First-principles data

crystal & space group & system & experiment & method & remark & result \\
\hline
Al4Bi2PSb & P3m1, No. 156 & - & - & PBE & - & density of states N(E) averaged over approximately EF ± 0.2 eV 0.052 states/eV per atom; modulus of rigidity (Hill average) 25.22 GPa; E_Hill 64.36 GPa; elastic stiffness constant C11 82.65 GPa; elastic stiffness constant C12 34.53 GPa; elastic stiffness constant C13 23.55 GPa \\
Co3Ge2SiTi3 & P-62m, No. 189 & -3% isotropic strain within the (0001) plane & - & PBEsol & - & density of states N(E) averaged over approximately EF ± 0.2 eV 0.648 states/eV per atom; largest atomic spin magnetic moment 0.000 μ_B; mean in-plane stress σ∥ (positive = tensile) -9.809 GPa \\
AlCoMnSi & F-43m, No. 216 & +1.5% strain applied along the [111] axis & - & r2SCAN & doubtful & density of states N(E) averaged over approximately EF ± 0.2 eV 0.620 states/eV per atom \\
Ge2HfSi2Ti & F222, No. 22 & (010) plane strained biaxially by +1.6%, remaining dimensions unchanged & - & PBE & - & density of states N(E) averaged over approximately EF ± 0.2 eV 0.369 states/eV per atom; strain energy 8.858 meV per atom; mean in-plane stress σ∥ (positive = tensile) 5.498 GPa \\
Pt3W & I4/mmm, No. 139 & - & - & PBEsol & - & density of states N(E) averaged over approximately EF ± 0.2 eV 0.718 states/eV per atom; mean Fermi speed 4.118 10⁵ m/s \\
In3Lu & Pm-3m, No. 221 & using the LaIn3 cell parameters & - & WC & doubtful & density of states N(E) averaged over approximately EF ± 0.2 eV 0.402 states/eV per atom; mean Fermi speed 8.130 10⁵ m/s \\
PtS4W & P-6m2, No. 187 & - & - & PBEsol & - & density of states N(E) averaged over approximately EF ± 0.2 eV 0.527 states/eV per atom \\
Ni3Cu3Sn2 & Pmm2 & at 2 GPa & - & PBE & - & density of states N(E) averaged over approximately EF ± 0.2 eV 0.530 states/eV per atom \\
Al2Ge2La & P-3m1, No. 164 & - & - & TPSS & - & density of states N(E) averaged over approximately EF ± 0.2 eV 0.365 states/eV per atom \\
Ag & - & - & plasma energy 9.2 eV (optical constants) & revPBE & - & density of states N(E) averaged over approximately EF ± 0.2 eV 0.281 states/eV per atom; mean Fermi speed 13.76 10⁵ m/s; intraband plasma frequency ωp (isotropic average) 8.864 eV; mean ρ0 × λ over crystal directions 8.842 10⁻¹⁶ Ω m² \\
As2BaSrZn & P3m1, No. 156 & - & - & r2SCAN & doubtful & density of states N(E) averaged over approximately EF ± 0.2 eV 0.096 states/eV per atom \\
AgAu2CuSn4 & P2/m, No. 10 & - & - & LDA & - & density of states N(E) averaged over approximately EF ± 0.2 eV 0.334 states/eV per atom \\
L12 Au3Ag & Pm-3m & - & - & revPBE & doubtful & density of states N(E) averaged over approximately EF ± 0.2 eV 0.261 states/eV per atom; mean Fermi speed 10.18 10⁵ m/s \\
CMo2N3Nb2 & P2/m, No. 10 & +2% strain along the [010] axis, no transverse cell relaxation & - & PBEsol & - & density of states N(E) averaged over approximately EF ± 0.2 eV 0.274 states/eV per atom; strain energy 8.015 meV per atom; applied uniaxial stress (σ > 0 for tension) 12.18 GPa \\
ordered Ba0.5Sr0.5O & R-3m, No. 166 & using the BaHgO2 cell parameters & - & AM05 & - & density of states N(E) averaged over approximately EF ± 0.2 eV 0.855 states/eV per atom; mean Fermi speed 1.573 10⁵ m/s \\
Mo2GaC MAX phase & P63/mmc & - & - & WC & - & density of states N(E) averaged over approximately EF ± 0.2 eV 0.568 states/eV per atom \\